Calculated properties

Crystal	Symmetry	System	Theory	Result
La$_{2}$RuCuZn$_{4}$	Amm2	-	DFT-PBEsol	min. optical phonon freq. at Γ (imag. as negative) 70.11 cm^-1; λ 0.637; conduction-electron mean free path at room temperature 3.039 nm
InAsO$_{2}$	R-3m	on the lattice of InScO2	DFT (r2SCAN)	min. optical phonon freq. at Γ (imag. as negative) -126.8 cm^-1
Be$_{2}$Hg$_{2}$Se$_{3}$Te	R3m	-	PET-MAD-S 1.6 (machine-learned potential)	min. optical phonon freq. at Γ (imag. as negative) 14.44 cm^-1
beta-PbO$_{2}$	-	-	DFT (r2SCAN)	min. optical phonon freq. at Γ (imag. as negative) 45.51 cm^-1
VWSe$_{2}$Te$_{2}$	P3m1	-	rVV10	min. optical phonon freq. at Γ (imag. as negative) 21.49 cm^-1
Sc$_{3}$RhNi$_{2}$	P4/mmm	-	vdW-DF2	min. optical phonon freq. at Γ (imag. as negative) 82.17 cm^-1
Ti$_{3}$Rh$_{2}$Pd	P4/mmm	-	SevenNet-0 (machine-learned potential)	min. optical phonon freq. at Γ (imag. as negative) 51.58 cm^-1
MgCd5S4Se2	Cm	-	DFT-PBEsol	min. optical phonon freq. at Γ (imag. as negative) 36.46 cm^-1
La$_{3}$In$_{2}$	I4/mmm	-	hybrid DFT (HSE06)	min. optical phonon freq. at Γ (imag. as negative) 24.90 cm^-1
VPt	P4/mmm	+2% biaxial strain in the (001) plane, other dimensions held	WC	min. optical phonon freq. at Γ (imag. as negative) 159.0 cm^-1
MoPt$_{2}$Se$_{4}$Te$_{2}$	C2/m	-	r²SCAN+rVV10	min. optical phonon freq. at Γ (imag. as negative) 49.03 cm^-1
NaGeSb	R3m	-	DFT-PBEsol	min. optical phonon freq. at Γ (imag. as negative) 93.73 cm^-1
Ga2BiSbO8	Immm	on the lattice of Al2BiSbO8	MACE-MPA-0 (machine-learned potential)	min. optical phonon freq. at Γ (imag. as negative) 68.94 cm^-1
InMnGaF$_{6}$	P312	-3% biaxial strain in the (0001) plane	PBEsol0	min. optical phonon freq. at Γ (imag. as negative) 50.70 cm^-1
Cd$_{3}$Zn$_{3}$SeTe$_{5}$	P3m1	+3% uniaxial strain along [0001], other dimensions held	PET-MAD-S 1.6+D3(BJ) (machine-learned potential)	min. optical phonon freq. at Γ (imag. as negative) 21.64 cm^-1
Nb$_{4}$Rh$_{4}$Sn$_{3}$Sb	P-43m	+0.5% biaxial strain in the (111) plane	DFT (r2SCAN)	min. optical phonon freq. at Γ (imag. as negative) 72.20 cm^-1